DFT results

## tetragonal Al4 Co3 Pt1 (P4/mmm), gap: HSE06
an index that was given by hand results
remark: with an index that was given by hand
best focus (BF) difference between two pitches on the photomask: 11.5 nm
absorber thickness for OD = 3 at λ = 193 nm: 55 nm
photomask dense-line image contrast: 93.4 %
film RI at 193 nm: 1.20
film extinction coefficient at 193 nm: 2.01

## orthorhombic Be1 Mn3 Re2 (Cmcm), gap: HSE06
Meep, on r²SCAN results
best focus (BF) difference between two pitches on the photomask: 12.5 nm
photomask dense-line image contrast: 91.8 %

## trigonal Bi6 Ca1 S4 (P-3m1), gap: HSE06
Meep, on r²SCAN results
best focus (BF) difference between two pitches on the photomask: 14.2 nm
photomask dense-line image contrast: 94.0 %

## tetragonal B4 Ca1 Ir4 (P42/n), gap: HSE06
Meep, on PBEsol results
best focus (BF) difference between two pitches on the photomask: 6.3 nm
photomask dense-line image contrast: 96.6 %

## B19 WIr (Pmma), gap: HSE06
an index that was given by hand results
remark: with an index that was given by hand
best focus (BF) difference between two pitches on the photomask: 13.6 nm
absorber thickness for OD = 3 at λ = 193 nm: 38 nm
photomask dense-line image contrast: 90.9 %
film RI at 193 nm: 1.00
film extinction coefficient at 193 nm: 2.90

## triclinic Cl6 Sn2 Zn1 (P1), gap: HSE06
Meep, on r²SCAN with the gap of HSE06 results
best focus (BF) difference between two pitches on the photomask: 6.9 nm
photomask dense-line image contrast: 99.7 %

## tetragonal Bi2 Hf5 Pt1 (I4/mcm), gap: HSE06
Meep, on r²SCAN results
best focus (BF) difference between two pitches on the photomask: 6.4 nm
photomask dense-line image contrast: 94.2 %

## trigonal Cd1 Mg2 Sb6 Sr3 Zn3 (P31m), gap: HSE06
Meep, on r²SCAN with the gap of HSE06 results
best focus (BF) difference between two pitches on the photomask: 14.8 nm
photomask dense-line image contrast: 92.4 %